Calculated properties

Calculations on As3 Cr2 Hg4 I3 [Pm, No. 6] (spins ferromagnetic) with DFT-LDA yield a density of states within about 0.4 eV of the Fermi level of 0.237 states/eV per atom, a spin polarisation near the Fermi level of 64.85 % and a largest spin moment on one atom of 4.227 μB.

With DFT (PBEsol), we obtain for K2NiF4-type Sr2ZrO4 (remark: without LO-TO splitting) a highest zone-center phonon frequency of 599 cm-1.

Calculations on Co3 Mn1 Ni1 [R3m, No. 160] (at 2 GPa) with DFT (PBEsol) yield a volume of 10.2 Å³/atom.

Calculations on As2 Cl2 Cr1 Ta1 [P-6m2, No. 187] with DFT (r2SCAN) (remark: doubtful: it includes the strain energy of another functional's geometry) yield a formation energy of -0.39 eV/atom.